Calculated properties

Q: What does harmonic transition-state theory on RPBE//rev-vdW-DF2 give for the reaction Ru(CH2CHCHCH2)(PhEt)* + O* → Ru(cyclo[C(CHCH3)CHCHCHCHCH])(CH2CHCHCH2)* + OH* on Ru(10-11) (PhEt: ethylbenzene) (remark: the barrier may be far too high, as the path may not begin at the reactant's lowest pose)?
A: The log10 of the site-normalized forward rate constant in s⁻¹ at unit coverages, 200 °C is -3.9, the log10 of the site-normalized forward rate constant in s⁻¹ at unit coverages, 300 °C is -1.0 and the log10 of the site-normalized forward rate constant in s⁻¹ at unit coverages, 400 °C is 1.0.

Q: What does harmonic transition-state theory on RPBE//rev-vdW-DF2 give for MoF* + H* → Mo* + HF* on Mo(111) (remark: the saddle is only one stage's, and another may be higher; DFT didn't follow the whole path)?
A: The log10 of the site-normalized forward rate constant in s⁻¹ at unit coverages, 200 °C is -7.2, the log10 of the site-normalized forward rate constant in s⁻¹ at unit coverages, 300 °C is -3.5, the log10 of the site-normalized forward rate constant in s⁻¹ at unit coverages, 400 °C is -1.0 and the log10 of the reverse reaction rate per site in s⁻¹ at unit coverages and 300 °C is 11.4.

Q: What does harmonic transition-state theory on r2SCAN+rVV10//rev-vdW-DF2 give for the reaction SiClI2* → SiI2* + Cl* on Si-terminated ZrSi2(021) (axes c < a < b) (remark: the same calculation in rev-vdW-DF2 missed its lab check on barriers; the saddle has no imaginary mode on a rigid slab; the surface itself rearranges; the saddle is mainly another motion than the bond's breaking)?
A: The log10 k$_f$(200 °C) in s⁻¹ is 7.0, the log10 k$_f$(300 °C) in s⁻¹ is 7.9, the log10 k$_f$(400 °C) in s⁻¹ is 8.5 and the log10 of the reverse reaction rate per site in s⁻¹ at unit coverages and 300 °C is 1.3.

Task: estimate the harmonic transition-state theory on RPBE//rev-vdW-DF2 result for SiCl$_3$F* → SiCl$_3$* + F* on the Mo/Si-terminated (110) surface of tetragonal MoSi$_2$ (remark: only an estimate, as no saddle converged).
Answer: log10 k$_f$(200 °C) in s⁻¹ 3.9, log10 k$_f$(300 °C) in s⁻¹ 5.5, log10 k$_f$(400 °C) in s⁻¹ 6.6, log10 of the reverse reaction rate per site in s⁻¹ at unit coverages and 300 °C 7.2 and log10 of the reaction probability per incident gas molecule at 300 °C -8.1